{"formula": "hexagonal BaBr2", "case": "uniaxially strained by -1.5% along [1-100]", "xc": "r2SCAN meta-GGA", "mean transverse normal strain [%]": 0.562}
{"formula": "RbLiZnF6", "sg": "P312", "case": "+0.75% uniaxial strain along [0001]", "xc": "r2SCAN meta-GGA", "mean transverse normal strain [%]": -0.215}
{"formula": "RbK3Na2As2", "sg": "P3m1, #156", "case": "uniaxially strained by -2% along [11-20]", "xc": "HSE06 hybrid DFT", "mean transverse normal strain [%]": 0.561}
{"formula": "CaIn2PbBr6", "sg": "R3, #146", "case": "uniaxially strained by -3% along [0001]", "xc": "r2SCAN meta-GGA", "mean transverse normal strain [%]": 0.896}
{"formula": "hexagonal ZnTe", "sg": "P6_3mc, #186", "case": "uniaxially strained by +4.5% along [0001]", "xc": "r2SCAN meta-GGA", "mean transverse normal strain [%]": -0.835}
{"formula": "θ-MnN", "sg": "I4/mmm, #139", "case": "uniaxially strained by -3% along [110]", "xc": "r2SCAN meta-GGA", "mean transverse normal strain [%]": 0.874}
{"formula": "Sr3Ca3SnS8", "sg": "R-3m, #166", "case": "uniaxially strained by -1.5% along [11-20]", "xc": "r2SCAN meta-GGA", "mean transverse normal strain [%]": 0.379}
{"formula": "Ag2CdVTe4", "sg": "I-42m", "case": "-1% uniaxial strain along [001]", "xc": "r2SCAN meta-GGA", "mean transverse normal strain [%]": 0.416}
{"formula": "ZrHf2SSe5", "sg": "P3m1, #156", "case": "uniaxially strained by -1.5% along [11-20]", "xc": "r²SCAN+rVV10", "mean transverse normal strain [%]": 0.281}
{"formula": "AlB2-type MnB2", "case": "uniaxially strained by +1.5% along [1-100]", "xc": "r2SCAN meta-GGA", "mean transverse normal strain [%]": -0.246}
{"formula": "WGe2", "sg": "I4/mmm, #139", "case": "uniaxially strained by +1% along [110]", "xc": "r2SCAN meta-GGA", "mean transverse normal strain [%]": -0.138}
{"formula": "CaMn2P2", "sg": "P-3m1, #164", "case": "uniaxially strained by -0.75% along [0001]", "xc": "r2SCAN meta-GGA", "mean transverse normal strain [%]": 0.132}
{"formula": "TiMo3S4Te4", "sg": "P3m1, #156", "case": "uniaxially strained by +1% along [11-20]", "xc": "r²SCAN+D3(BJ)", "mean transverse normal strain [%]": -0.258}
{"formula": "CsRbGeCl4", "sg": "I4mm, #107", "case": "uniaxially strained by +2% along [110]", "xc": "HSE06 hybrid DFT", "mean transverse normal strain [%]": -0.627}
{"formula": "In3GaSe2S2", "sg": "R3m, #160", "case": "uniaxially strained by -1.5% along [11-20]", "xc": "r²SCAN+D3(BJ)", "mean transverse normal strain [%]": 0.397}
{"formula": "InAlS3", "sg": "R3c, #161", "case": "uniaxially strained by -1.5% along [0001]", "xc": "r2SCAN meta-GGA", "mean transverse normal strain [%]": 0.334}
{"formula": "CoNi2Ga", "sg": "P4/mmm, #123", "case": "uniaxially strained by -2% along [001]", "xc": "r2SCAN meta-GGA", "mean transverse normal strain [%]": 0.822}
{"formula": "In7As2Sb5", "sg": "R3m, #160", "case": "uniaxially strained by +1.5% along [11-20]", "xc": "GGA-PBEsol", "mean transverse normal strain [%]": -0.477}
{"formula": "MnIn", "sg": "P6/mmm, #191", "case": "uniaxially strained by -1% along [11-20]", "xc": "r2SCAN meta-GGA", "mean transverse normal strain [%]": 0.204}
{"formula": "Hf3Se2", "sg": "I4/mmm", "case": "+0.5% uniaxial strain along [110]", "xc": "r²SCAN+D3(BJ)", "mean transverse normal strain [%]": -0.131}
{"formula": "LiScPb2O6", "sg": "R3, #146", "case": "uniaxially strained by +0.8% along [11-20]", "xc": "r2SCAN meta-GGA", "mean transverse normal strain [%]": -0.239}
{"formula": "HfSnS4", "sg": "P3m1, #156", "case": "uniaxially strained by +4.5% along [1-100]", "xc": "HSE06+D3", "mean transverse normal strain [%]": -0.895}
{"formula": "Ba3OS2", "sg": "P-3m1", "case": "+2.4% uniaxial strain along [1-100]", "xc": "HSE06 hybrid DFT", "mean transverse normal strain [%]": -0.800}
{"formula": "Sc3RuAg2", "sg": "P4/mmm, #123", "case": "uniaxially strained by +2% along [001]", "xc": "r2SCAN meta-GGA", "mean transverse normal strain [%]": -0.589}